When hexagonal pentatitanium trisilicide is calculated with r2SCAN, the density is 4.38 g/cm³, the energy above competing phases is -38 meV/atom, the cohesive energy is 5.47 eV/atom and the states at Fermi level is 0.49 per eV per atom. In experiments on it, the density is 4.32 g/cm³ (pycnometry).

When hexagonal Mg (0001) grown on β-Mg$_2$V$_2$O$_7$ (001) is calculated with r2SCAN+rVV10 (remark: this method failed a lab check: work of separation), the work of separation is 0.903 J/m².

When trigonal B$_2$O$_3$ (01$\bar{1}$1) grown on cubic InP (110) is calculated with r2SCAN+rVV10, the work of separation is 0.240 J/m², the shortest distance across is 2.17 Å and the interface dipole is 0.188 eV.

We ran r2SCAN+rVV10 on hexagonal Ru (0001) grown on monoclinic Te$_2$O$_5$ (100), lattice match 2 (remark: this method failed a lab check: work of separation) and found that its work of separation is 2.53 J/m².

We ran r2SCAN on the a-ZrO$_2$–MoZr interface (remark: a learned potential made the glass) and found that its work function of the parted electrode is 3.55 eV and its unrelaxed work of separation is 3.72 J/m².

We ran r2SCAN+rVV10 on orthorhombic Si$_2$N$_2$O (110) grown on rhombohedral RhF$_3$ (01$\bar{1}$2) and found that its work of separation is 2.10 J/m², its shortest distance across is 1.75 Å and its interface dipole is -1.30 eV.

When an a-Ta$_{0.9}$Si$_{0.1}$O$_{2.45}$ gate dielectric on 4H-SiC is calculated with r2SCAN with hybrid band edges (remark: a learned potential made the glass), the hole barrier is 2.34 eV.

When an a-Al$_2$Ge$_2$O$_7$ gate dielectric on GaN is calculated with r2SCAN with hybrid band edges (remark: a learned potential made the glass), the hole barrier is 1.82 eV.

When hexagonal ScB$_2$ (10$\bar{1}$1) grown on cubic ZrN (100) is calculated with r2SCAN+rVV10, the work of separation is 1.95 J/m², the shortest distance across is 2.44 Å and the contact potential is 1.62 eV.

We ran r2SCAN+rVV10 with HSE06 band edges on P-4m2 InGaP2(001) [zincblende (100)] on Cmcm AgCuS(110), fit 2 and found that its valence offset (film less substrate) is 0.140 eV and its conduction offset (film less substrate) is 0.791 eV.

We ran r2SCAN+rVV10 on tetragonal TaO$_2$ (110) grown on cubic TaN (100) and found that its work of separation is 1.86 J/m², its shortest distance across is 2.04 Å and its contact potential is 1.55 eV.

We ran r2SCAN+rVV10 on tetragonal Hf$_5$Te$_4$ (110) grown on InSe (0001) [P$\bar{6}$m2] (remark: this method failed a lab check: work of separation) and found that its work of separation is 0.488 J/m².

When a bilayer with GaTe on top of MoSe$_2$ is calculated with r2SCAN+rVV10 with HSE06 band edges (remark: this method failed a lab check: barrier for holes), the hole barrier from the lower sheet into the upper is 0.0540 eV.

When P63/mmc BaAgP(0001) on F-43m BN(111)B is calculated with r2SCAN+rVV10, the shortest distance across is 1.91 Å.

When trigonal Rb$_2$PtC$_2$ (10$\bar{1}$0) grown on rhombohedral Al$_2$O$_3$ (11$\bar{2}$3), lattice match 2 is calculated with r2SCAN+rVV10, the work of separation is 0.929 J/m², the shortest distance across is 2.56 Å and the interface dipole is -3.13 eV.

When the a-SiO$_2$–Ti$_3$Zr interface is calculated with r2SCAN with HSE06 band edges (remark: a learned potential made the glass; doubtful), the hole barrier is 5.48 eV.

We ran r2SCAN+rVV10 on the Pb (111)/SiO$_2$ (110) (rutile type) interface (remark: this method failed a lab check: a work of adhesion's change between two substrates) and found that its work of separation is 0.450 J/m², its work of adhesion (at most twice the metal's surface energy) is 0.446 J/m² and its contact angle is 92.4 degrees. Measurements on Pb on SiO2 find a work of adhesion of 0.203 J/m² (1000 K, liquid metal, in He, sessile drop).

When cubic SiGe (110) grown on cubic SrTiO$_3$ (110) is calculated with r2SCAN+rVV10, the work of separation is 1.80 J/m², the shortest distance across is 1.71 Å and the interface dipole is 1.21 eV.

We ran r2SCAN+rVV10 on Fm-3m BaS(100) on P42/mnm ZnF2(100), fit 3 and found that its work of separation is 0.887 J/m², its shortest distance across is 2.42 Å and its interface dipole is -2.77 eV.

We ran r2SCAN on an a-Al$_{0.9}$Sc$_{0.1}$O$_{1.5}$ gate dielectric on 4H-SiC (remark: a learned potential made the glass) and found that its insulator density is 2.88 g/cm³ and its insulator's optical permittivity is 2.71.

When fcc Au (111) deposited on cubic Rb$_3$AuO (110) is calculated with r2SCAN+rVV10 with HSE06 band edges (remark: this method failed a lab check: a barrier's change between two metals on one substrate), the electron barrier is 0.641 eV and the hole barrier is 0.332 eV.

When Pca21 ZrO2(110) on I-43d Bi4Si3O12(110) is calculated with r2SCAN+rVV10, the work of separation is 1.46 J/m², the shortest distance across is 2.01 Å and the interface dipole is 0.179 eV.

We ran HSE06 with spin–orbit coupling on In0.1875Al0.125Ga0.6875As/Al0.625Ga0.375As0.3125P0.6875 on GaAs(001) and found that its electron barrier from the first layer into the second is 0.0534 eV, its hole barrier from the first layer into the second is 0.565 eV, its calculated first layer's gap is 1.23 eV and its calculated second layer's gap is 1.85 eV.

When a β-Ga$_2$O$_3$/β-AlGaO$_3$ heterostructure, ($\bar{2}$01) orientation, at the in-plane lattice constant of β-AlGaO$_3$ is calculated with a dielectric-dependent hybrid with spin–orbit coupling, the electron barrier from the first layer into the second is 0.870 eV, the calculated first layer's gap is 5.24 eV and the calculated second layer's gap is 6.33 eV.